With HSE, we obtain for the (11-20) surface of RbScS2 [R-3m] (5.7 Å film) an average distance from each atom to its closest neighbor of 2.692 Å, a film thickness measured between the outermost atomic centers of 4.888 Å and a shortest interatomic distance d_min of 2.412 Å.
Calculations on Ag substituting for Mg (site 2 of 3) in Mg7Sb [P-6m2] (1 in 42) with GGA-PBEsol (remark: doubtful) yield a density of electronic states g(E) within roughly 0.4 eV on either side of the Fermi level of 0.402 states/eV per atom.
Calculations on Ir on the Mo site (IrMo) in alpha-molybdenum ditelluride (sublattice concentration 1/8) with r²SCAN (remark: doubtful: it includes the strain energy of another functional's geometry) yield a substitution energy E_sub of 1.56 eV.
With GGA-PBEsol, we obtain for the (001) surface of CeSI [Pbca] (11.1 Å film) a work function Φ of 4.54 eV.
Calculations on N substituting for S (site 6 of 7) in Ta3WS7Se [Cm] (1 in 21) with rev-vdW-DF2 yield a density of electronic states g(E) within roughly 0.4 eV on either side of the Fermi level of 0.463 states/eV per atom.
With r²SCAN, we obtain for MgLaRu [#157] a density of electronic states g(E) within roughly 0.4 eV on either side of the Fermi level of 0.560 states/eV per atom.
With PET-OMAD-S (machine-learned potential), we obtain for a neutral Au-on-Bi antisite in AuBiAs [P213] (24-atom cell, from the pure elements) a formation energy E_f of 0.93 eV.
With r²SCAN, we obtain for the (100) facet of MgPb4Se5 [#12] (d_slab = 6.1 Å) an E_vac − E_VBM of 4.76 eV.